| Formula | Symmetry | Case | Theory | Remark | Result | measured |
|---|---|---|---|---|---|---|
| MnLiF4 | P21/c | (010) facet, 7.0 Å thick film | r2SCAN+rVV10 | - | electron affinity 5.76 eV | - |
| Ba3Fe3Si2TaO14 | P321 | neutral Fe interstitial, 46-atom cell | BEEF-vdW | not the ground state | net spin moment of the cell 32 μB; largest spin moment on one atom 3.917 μB | - |
| Cu2CaSi | R-3m | (10-10) facet, 7.1 Å thick film | DFT-LDA | doubtful: it includes the strain energy of another functional's geometry | surface energy 1.54 J/m2 | - |
| Zn2MoHf2 | Cmmm | (100) facet, 5.4 Å thick film | GGA-PBEsol | - | density of states within about 0.2 eV of the Fermi level 1.014 states/eV per atom | - |
| InP | P42/mnm | (100) facet, 10.8 Å thick film | PET-OMat-S (machine-learned potential) | - | surface energy 0.38 J/m2 | InP (F-43m): surface energy = 0.86 J/m² (single crystal, (110) face, indentation bend fracture) |
| Pb3ZnS3Se | Amm2 | - | r²SCAN | - | volume 25.0 Å³/atom | - |
| SnSbAs2 | R3m | point defect Cd_Sb, 1-in-7 replacement | r2SCAN+rVV10+SOC | doubtful: the average over energy may be far from the value at the Fermi level itself, and can even change the other way | density of states within about 0.4 eV of the Fermi level 0.361 states/eV per atom | - |
| Ru3Nb3GeSi2 | P-62m | - | r²SCAN | - | density 8.753 g/cm³; mean distance to the nearest neighbour 2.522 Å; lattice constant a 6.359 Å; lattice constant c 3.851 Å; mean distance from Nb to its 15 nearest neighbours 2.963 Å | - |